First-principles data

[r2SCAN+rVV10] AgGe2SbTe4 in R3m: net magnetization = 0.00 μB/atom